First-principles data

According to r²SCAN, TlAlO₂ in Ima2 has a computed band-gap energy of 3.12 eV. According to r²SCAN, Zn₂GeO₄ in I-42d has a density of 5.27 g/cc, a formation energy ΔEcp relative to the most competing phases of 17 meV per atom and a cohesive energy of 4.33 eV/atom. In experiments on Zn2GeO4 (R-3), the density is 4.823 g/cm³. At the r2SCAN+rVV10 level, CsLuO2 in P63/mmc shows a magnetic moment of 0.00 μB/atom. According to r2SCAN+rVV10, the Zr₃S₄(100) surface in I4/mmm has a γ_surf of 0.72 J m⁻². At the GGA-PBE level, Y₃Nb₂Si₃ in P6₃/mcm shows an average volume per atom of 20.3 Å3/atom. According to G0W0 from r2SCAN, Y₂O₂(SeO₃) in P-1 has a computed QP gap at the G0W0 level of 6.33 eV. According to HSE, NaBaAs in P4/nmm has a computed band-gap energy of 1.02 eV. At the r²SCAN level, Ni₂PdSb₃Te in P3m1 shows a ΔHf of -0.26 eV/atom. At the VASP (LAK) level, Al3GaSb4 on Ga3InAs2Sb2 at +0% strain, cation first (remark: positive if it keeps its carrier in the second material) shows a ΔEv of 0.00693 eV and a ΔEc of 0.497 eV. According to GGA-PBE, AlB2-type UB₂ has a density of 13.02 g/cc, a formation energy ΔEcp relative to the most competing phases of -162 meV per atom, a cohesive energy of 6.85 eV/atom and a Fermi-level density of states of 0.83 per eV per atom. Measurements on it find a density of 12.8 g/cm³ (hexagonal) and a cohesive energy of 430.3 kcal/mol (derived from formation enthalpy at 298 K). According to VASP (PBE), Pb solute in Cu under −0.8 GPa at T = 800 °C (remark: positive pressure is hydrostatic tension) has a solute–vacancy binding energy of 0.578 eV, an activation barrier for impurity exchange with a neighbouring vacancy of 0.136 eV, a relaxation volume V_rel of the solute atom of 15.7 Å³ and a log₁₀ D_solute (cm²/s) of -8.323. According to r²SCAN, the HfGa₂(001) surface in I4₁/amd has an electron work function of 3.95 eV.